Calculated properties

At the DFT-HSE06 level, YAlV2O8 [I-4] shows a calculated band-gap energy of 3.57 eV.